Calculated properties

Crystal & System & Functional & Remark & Result \\
\hline
Si3Ge (P-4m2) with In on 2.08% of the Si sites (7.5×10²⁰ cm⁻³) & ordered alloy, periodic array of neutral dopants, site beside 2 Si and 2 Ge, at the undoped r2SCAN lattice, site symmetry mm2, no spin-orbit coupling & r2SCAN & the same calculation in HSE06 missed its lab check; another form is close in energy, and other methods may prefer it & optical effective mass (undoped host with as many holes in rigid bands) 0.344 m_e; unscreened plasma energy (undoped host with as many holes in rigid bands) 1.74 eV \\
aqueous cleavage of the Si-Si bond of SiH(OH)-SiH2 in the ring SiH(OH)(SiH2)4 (a cluster model of amorphous silicon) by HF & associative attack at 1 molar etchant, with 3 more water molecules included explicitly & ωB97M-V/SMD//B3LYP-D4 & this method missed its lab check; the change with temperature is unreliable & Gibbs energy barrier at 80 °C (largest rise from the reactants or any minimum reached first) 75.9 kJ/mol; log10 of the Eyring rate per bond in s⁻¹ (80 °C, 1 mol/L of etchant) 1.6 \\